DFT results

Germanium incorporated on the aluminum sublattice (Ge_Al) in AlRh3 (I4/mmm, tetragonal) (1 in every 8 substituted) was studied in HSE06, where its substitution energy equals 0.9 eV.